DFT results

Formula & Symmetry & System & Functional & Semilocal ionisation potential IP = E_vac − EV [eV] & CBM depth below vacuum (semi-local functional) [eV] \\
\hline
BeSO4 & I-4 & (100) surface, atoms: as cut & r2SCAN+rVV10 & 9.47 & 1.59 \\
Ag(C5H5N)(SCN) & P2_12_12_1 & (102) facet, atoms: as cut & r2SCAN+rVV10 & 4.90 & 2.33 \\
SrY2O4 & Pnma & (010) surface & r2SCAN+rVV10 & 4.59 & 0.34 \\
wurtzite-derived ZnSiN2(010) & - & atoms: as cut & r2SCAN+rVV10 & 6.36 & 2.47 \\